DFT results

an N dangling bond backed by two Si and one Ga, with the N replaced by Se, near the Si₃N₄/polar Al₀.₂₅Ga₀.₇₅N interfaces (1.4 Å into amorphous Si₃N₄ from interface 1 (metal-polar Al₀.₂₅Ga₀.₇₅N(0001)/Si₃N₄)) was studied in HSE06 (remark: one site in one model; not checked against measurements), where its passivation reaction energy (negative if exothermic) exchanging atoms with trigonal Se and N2 molecules (Fermi level at mid-gap of Al0.25Ga0.75N) equals -0.36 eV.
a •N≡Ga3 dangling bond with the N replaced by Se, near the interface of SiO₂ on polar-face Al₀.₂₅Ga₀.₇₅N (1.1 Å deep in Al₀.₂₅Ga₀.₇₅N, interface 2, N-face (000-1) Al₀.₂₅Ga₀.₇₅N/SiO₂) was studied in r2SCAN (remark: one site in one model; not checked against measurements), where its passivation reaction energy (negative if exothermic) exchanging atoms with trigonal Se and N2 molecules (Fermi level at mid-gap of Al0.25Ga0.75N) equals 0.30 eV.